rhombohedral MgAl (R-3m)
functional: DFT (PBE)
lattice parameter along the a axis: 3.060 Å
unit-cell parameter c: 14.47 Å
density: 2.177 g/cm3
mean nearest-neighbour distance: 2.990 Å
minimum atomic pair distance r_min: 2.990 Å

CdZnTe2 (P-4m2), Sb substituting for Cd, 1 in 8
functional: DFT (PBE)
lattice parameter along the a axis: 4.511 Å
unit-cell parameter c: 6.549 Å
⟨dNN⟩ (dopant site, 4-fold coordination): 3.016 Å
relative change in volume per atom: 1.997 %

KNaMg2F6 (P4/mmm), Rb substituting for K, 1 in 4
functional: DFT (PBEsol)
lattice parameter along the a axis: 3.959 Å
unit-cell parameter c: 7.914 Å
⟨dNN⟩ (dopant site, 12-fold coordination): 2.853 Å
relative change in volume per atom: 0.671 %

TaSe₂, Se-site Bi (Bi_Se) in a sheet, site fraction 1/24
functional: DFT (PBE)
lattice parameter along the a axis: 3.454 Å
out-of-plane distance between the outermost atoms: 4.056 Å
⟨dNN⟩ (dopant site, 3-fold coordination): 3.047 Å
ΔA_atom/A_atom: -0.911 %

Mn₂P₂SeS₅, sheet
functional: DFT (PBEsol)
remark: not the ground state; doubtful
lattice parameter along the a axis: 6.030 Å

PtAg3 (Pm-3m)
functional: DFT (PBEsol)
lattice parameter along the a axis: 4.009 Å
density: 13.37 g/cm3
mean nearest-neighbour distance: 2.834 Å
minimum atomic pair distance r_min: 2.834 Å

hexagonal HfZr (P-6m2)
functional: DFT (PBE)
lattice parameter along the a axis: 3.216 Å
unit-cell parameter c: 5.116 Å
density: 9.771 g/cm3
mean nearest-neighbour distance: 3.161 Å
minimum atomic pair distance r_min: 3.161 Å

TaNbN2 (P-6m2)
functional: DFT (PBE)
lattice parameter along the a axis: 2.955 Å
unit-cell parameter c: 5.782 Å

orthorhombic K₂AgBi (Cmcm)
functional: DFT (PBE)
lattice parameter along the a axis: 10.79 Å
lattice constant b: 8.476 Å
unit-cell parameter c: 6.477 Å

monoclinic CoNiSi₄ (C2/m)
functional: DFT (PBEsol)
lattice parameter along the a axis: 12.54 Å
lattice constant b: 3.778 Å
unit-cell parameter c: 6.550 Å
density: 5.002 g/cm3
mean nearest-neighbour distance: 2.298 Å
∠(a, c) of the conventional cell: 100.1 °

Ir2PtPdSi4 (Pm), In substituting for Si (site 4 of 4), 12.5% In
functional: DFT (PBEsol)
lattice parameter along the a axis: 5.507 Å
lattice constant b: 3.500 Å
unit-cell parameter c: 6.188 Å
⟨dNN⟩ (dopant site, 8-fold coordination): 2.722 Å
relative change in volume per atom: 3.567 %

PtPb, (10-10) film, approximately 11 Å thick
functional: DFT (PBE)
lattice parameter along the a axis: 4.387 Å
lattice constant b: 5.548 Å
mean nearest-neighbour distance: 2.800 Å
out-of-plane distance between the outermost atoms: 9.835 Å